r2SCAN meta-GGA predicts that Nb5N6 in P63/mcm has an E_form of -1.28 eV atom⁻¹. r2SCAN+U and HSE06 predicts that Ga₂V₂O₇ (gallium vanadium oxide) in C2/c has an optical dielectric constant of 4.48, a vibrational part of the static dielectric constant of 11.9, a RI of 2.12, an optical anisotropy Δn of 0.261, an optical reflectivity at photon energies below E_g of 0.128 and an electronic polarizability α_e of 16.8 Å³ per formula unit. r2SCAN+U+rVV10 predicts that tungsten(V) fluoride (WF₅) in C2/c has a mean vibrational wavenumber of the W sublattice of 177 cm⁻¹ and a mean vibrational wavenumber of the F sublattice of 315 cm⁻¹. r2SCAN + spin-orbit coupling gives holes in Au2SnF8 in P-1 (remark: The undoped crystal's own electrons and holes change the coefficient by 10 μV/K or more up to 10¹⁸ per cm³ at 900 K, and the second set's often at heavier doping and lower temperature too. Those values hang on the gap, and on giving electrons and holes the same relaxation time. r2SCAN usually makes a gap too narrow. HSE06 gives these bands a gap of 3.03 eV; The holes are so heavy that they may hop rather than move in bands, which the calculation assumes) a thermopower at 900 K for a doping level of 1e+18 cm⁻³ of 868 μV/K, a thermopower at 900 K for a doping level of 1e+19 cm⁻³ of 708 μV/K, a thermopower at 900 K for a doping level of 1e+20 cm⁻³ of 510 μV/K and a thermopower at 900 K for a doping level of 1e+21 cm⁻³ of 311 μV/K.